First-principles data

formula  space group  case  theory  result
CoPSe  P213, No. 198  -  HSEsol+SOC  theoretical lowest direct bandgap 2.024 eV
Ba4SrO5  I4/m, No. 87  shear strain of +3.38% between the [110] and [001] directions  GGA-PBEsol  lowest optical phonon frequency at Γ (imaginary shown as negative) 51.56 cm-1; mean electronic dielectric constant ε∞ 4.230; n∞ (orientational average) 2.057